Simulation summary

Q: What does r²SCAN with HSE06 band edges give for the 4H-SiC(0001)–PtCoO2 interface (remark: this method failed its lab check)?
A: The Schottky barrier to the conduction band is 2.22 eV and the Schottky barrier to the valence band is 0.92 eV.

Q: What does r²SCAN+rVV10 with HSE06 band edges give for P63/mmc Tc(0001) on P2/c ZnWO4(010) (remark: this method failed a lab check: a barrier's change between two metals on one substrate)?
A: The Schottky barrier to the conduction band is 0.39 eV and the Schottky barrier to the valence band is 3.95 eV.